Computed values

We ran HSE06 with spin-orbit coupling on Cs2PdSb2 (Cmcm) and found that its calculated VBM–CBM gap is 1.28 eV. When LuPdGa (P-62m) is calculated with r2SCAN meta-GGA, the net magnetization is 0.00 Bohr magnetons per atom.